GeSi2 (Imma, No. 74), (0 1 0)-oriented surface, H-terminated 5.8 Å slab by DFT (PBEsol) => distance between the film's outermost nuclei other than H 3.909 Å, shortest distance between two atoms other than H 2.350 Å
Sc4AlInN6 (C2/m, No. 12) by r2SCAN meta-GGA => hole mass (harmonic mean over directions) 0.519 m_e, shear modulus (Hill average) 146.6 GPa, Young's modulus (Hill average) 357.8 GPa, energy of mixing from Sc2AlN3 and Sc2InN3 in the Immm structure 9.709 meV/atom, Poisson's ratio (Hill average) 0.221, longitudinal speed of sound in a polycrystal 8.989 km/s
Li2TaNbO6 (R3, No. 146) by CHGNet 0.3.0 (machine-learned potential) => volume 11 Å³/atom
alpha-Fe, substitutional Zn (ZnFe), substituted fraction x = 1/32 by r2SCAN meta-GGA (remark: doubtful: it includes the strain energy of another functional's geometry) => substitution energy 0.0 eV
θ-Al2O3 (C2/m), neutral O vacancy (site 2 of 3), 30-atom cell, Al-rich by PBE+D3 (remark: doubtful: it includes the strain energy of another functional's geometry) => defect formation energy 1.2 eV
LiNbO3-type LiTaO3, neutral Ta-on-Li antisite (TaLi), supercell size: 40 atoms by SCAN => theoretical widest gap near the Fermi level 2.910 eV, theoretical gap between filled and empty levels 0.404 eV; vs expt.: undoped LiTaO3 (R3c): band gap = 4.8 eV
Ga4SbAs3 (P3m1, No. 156), neutral vacant Ga site (VGa) (site 4 of 4), supercell size: 32 atoms by RPBE+D3 (remark: doubtful) => net spin moment of the cell 0.000 μB, largest spin moment on one atom 0.000 μB
Ca3Ag3PAs2 (P3, No. 143), neutral vacant Ca site (VCa), supercell size: 27 atoms by DFT (PBEsol) => mean outward shift of the defect site's first shell of neighbours -0.038 Å, largest shift of a host atom 0.126 Å
Na2LiGa3S3Se3 (P31m), (10-10) surface, 16.7 Å film by HSE06@PBE (remark: doubtful: the cells may differ in a second way, such as a distortion that only some of them made, so their differences needn't come from the stated change) => theoretical band gap 2.7 eV
alpha-CaGe2, (10-10)-oriented surface, t_film = 6.9 Å by DFT (PBEsol) => surface energy 0.9 J/m2
K3NaSe2 (P-4m2, No. 115) by RPBE => mean electron mass 0.32 m_e
MgZnBi4O12 (Pm, No. 6) by DFT (PBEsol) => density 7.724 g/cm³, mean distance to the nearest neighbour 2.085 Å, lattice constant a 5.344 Å, lattice constant b 7.854 Å, lattice constant c 5.724 Å, β of the conventional cell 90.17 °
HfZrSe4 (I-4m2, No. 119), neutral vacant Hf site (VHf), 30-atom simulation cell, with respect to the elemental phases by TPSS (remark: doubtful: it includes the strain energy of another functional's geometry) => defect formation energy 5.9 eV
2H-SiC, (11-20)-oriented surface, H-terminated 4.6 Å slab by SevenNet-l3i5 (machine-learned potential) => surface energy relative to the bulk and H2 molecules -0.082 J/m²
Li2AlGa2As (P3m1, No. 156) by DFT (PBEsol) => theoretical band gap 0.0 eV
Mo2SSe2Te (P3m1, No. 156), Sb on the Te site (SbTe), +1.6% biaxial strain in the (0001) plane, 1/4 doping by PBE+D3(BJ) => substitution energy 1.0 eV